short-circuited RuAl(110)/Hf0.5Zr0.5O2(001)/RuAl(110) capacitor with a ferroelectric Pca2_1 film, 8 cation planes thick, ordered alloy, CsCl-type RuAl strained to fit the film, abrupt single-domain model, polarization counted from cubic fluorite, with 1/2 O removed and 1/2 N added for each outermost cation at its top interface, polarized away from the top interface, at the interface that the polarization points away from by r2SCAN+rVV10 (remark: not checked against measurements) -> number of contacts per unit area between film Zr and electrode Ru atoms 5.0 per nm², length of the shortest contact between zirconium in the film and ruthenium in the electrode 2.72 angstrom, average contact length d_avg from zirconium in the film to ruthenium in the electrode 3.16 angstrom, number of contacts per unit area between film Hf and electrode Ru atoms 6.3 per nm², length of the shortest contact between hafnium in the film and ruthenium in the electrode 2.76 angstrom, average contact length d_avg from hafnium in the film to ruthenium in the electrode 3.27 angstrom
monoclinic-phase (P21/c) Hf0.5Zr0.5O2 (001) capacitor with shorted O-terminated RuO2(100) top and bottom electrodes, 8 cation planes thick, ordered alloy, clamped to the polar phase's lattice, twofold axis a along the polar phase's long axis, rutile RuO2 strained to fit the film, abrupt single-domain model, at the narrower of its two interfaces by r2SCAN+rVV10 (remark: not checked against measurements; the film reconstructed here) -> number of contacts per unit area between film Zr and electrode Ru atoms 7.6 per nm², length of the shortest contact between zirconium in the film and ruthenium in the electrode 2.97 angstrom, average contact length d_avg from zirconium in the film to ruthenium in the electrode 3.43 angstrom